First-principles data

compound	space group	theory	plasma frequency [eV]	rms Fermi velocity [×10⁵ m/s]	resistivity times mean free path [×10⁻¹⁶ Ω m²]	lowest plasma frequency [eV]	highest plasma frequency [eV]	resistivity times mean free path along best axis [×10⁻¹⁶ Ω m²]
ZrCrAl6	P4/mmm	DFT-r2SCAN	4.21	5.73	17.0	3.48	4.53	15.1